YbCuSb2 [P4/nmm] / DFT (PBEsol) / volume: 22 Å³/atom
Ti<sub>2</sub>NbSb, slab cut parallel to the (110) plane, thickness ≈ 10 Å, indices referred to the ordered cell, Bi substituted for the outermost Sb / HSE06 hybrid DFT / density of states within about 0.2 eV of the Fermi level: 0.551 states/eV per atom